First-principles data

Cu1 O6 Pb2 Zn1 (space group R3, #146) | PW91 | electronic density of states near the Fermi level (within about 0.2 eV): 0.603 states/eV per atom
Lu1 O3 Sc1 (space group P21/m, #11) | DFT-PBEsol | static εr: 19
cubic perovskite cesium calcium chloride, biaxially strained by +1.5% in the (110) plane | DFT (LDA) | volume: 29 Å^3/atom
Lu1 Se2 Tl1 (space group R-3m, #166), lattice fixed to that of ScTlSe2 | HSE03 | calculated electronic band gap: 1.0 eV